Simulation summary

With scalar-relativistic PBE0, we obtain for the germanium–niobium neutral-atom pair in isolation (energies in the center-of-mass system, classical scattering by the repulsive branch of the lowest state identified) (remark: not checked against measurements) a σMT(E = 100 eV) of 4.37 Å², a σMT(E = 300 eV) of 2.70 Å², a σMT(E = 1000 eV) of 1.45 Å² and a σMT(E = 3000 eV) of 0.783 Å².
With r²SCAN, we obtain for the Si-terminated fluorite CoSi2(111) / CsCl-type RhAl(110) junction (listed from the bottom up, strained by up to 2%, each crystal's close-packed rows turned from the last one's by 9°) (remark: this method missed its lab check; an idealized interface) a work of adhesion between CoSi₂ (bottom) and RhAl (top) of 2.60 J m⁻².
With r2SCAN+rVV10, we obtain for the reaction Si-O + NH3 → Si-NH2 + H-O of one molecule with one Si-O bond in amorphous silicon oxyfluoride (SiOF) whose F atomic fraction is 7% (represented by Si₃₆F₈O₆₈) (for one 1.62 Å bond taken as typical, leaving O linking 2 Si at 142°, attacked Si 4-fold coordinated by O, before uptake of the gas molecule) (remark: the glass is a bond-switching model) a Bader charge on the attacked Si atom of 3.28 e and a QTAIM charge of the leaving O atom of -1.63 e.
With transition-state theory on rev-vdW-DF2//r2SCAN+rVV10, we obtain for the reaction O-H* + HfCp(NMe2)3 → O-Hf(NMe2)3* + CpH (HfCp(NMe2)3 = (cyclopentadienyl)tris(dimethylamido)hafnium) on amorphous Si2N2O with 1.7 NH2, 3.4 OH and 3.4 NH per nm² (1.18 nm² cell, gas at 10 Pa) (remark: this method missed its lab check on sticking probabilities; its edge-sharing tetrahedra may be unusually reactive; one patch of a glass that a learned potential made; the slab has a lower form; with estimated vibrations) a log10 of the rate constant from the adsorbed state in s⁻¹ at 250 °C of 3.8.
Calculations on Pbca-phase HfO₂:Mo (Mo on 6.25% of cation sites) with compensating cation vacancies on 3.12% of cation sites (fully relaxed Hf₂₉Mo₂O₆₄ supercell, one special quasi-random structure) with HSE06 on r2SCAN+rVV10 geometries (remark: not checked against measurements) yield an energy of the highest filled state with respect to the polar Pca2_1 phase's, with the anions as the alignment reference of -0.17 eV and an E_CBM − E_CBM(polar Pca21 phase), aligned at the anions of -0.04 eV.
Calculations on the reaction O-H* + HfCp(NMe2)3 → O-Hf(C5H5)(NMe2)2* + HNMe2 (HfCp(NMe2)3 = (cyclopentadienyl)tris(dimethylamido)hafnium) at a full inhibitor layer of bis(dimethylamino)dimethylsilane (bound by SiMe2(NMe2)2 + H* → SiC4H12N* + C2H7N; 1.7 per nm²) on amorphous HfO₂ with 6.7 OH per 100 Å² of surface (1.19 nm² periodic slab model) with ωB97M-V//r2SCAN+rVV10 (remark: not checked against measurements; one patch of a glass that a learned potential made) yield a ΔE‡ relative to the separated reactants of 0.78 eV, a reaction barrier from the adsorbed state of 1.71 eV and an ETS(inhibited) − ETS(uninhibited), each at its best site of 2.59 eV.
With r²SCAN, we obtain for oxygen-doped wurtzite AlN (6.25% of the anion sites) with 2.08% compensating cation vacancies ((0001) film at 0% biaxial strain, Al47N45O3 cell, single domain) (remark: not checked against measurements) an elastic stiffness coefficient c11 (Voigt notation) of 389 GPa, an elastic stiffness coefficient c12 (Voigt notation) of 132 GPa, an elastic stiffness coefficient c13 (Voigt notation) of 103 GPa, an elastic stiffness coefficient c33 (Voigt notation) of 365 GPa and an elastic stiffness coefficient c44 (Voigt notation) of 118 GPa.
With ωB97M-V//ωB97X-D3(BJ), we obtain for loss of F⁻ from gaseous ZnF⁻ leaving a neutral Zn atom (remark: not checked against measurements) an E_diss at 0 K of 1.52 eV.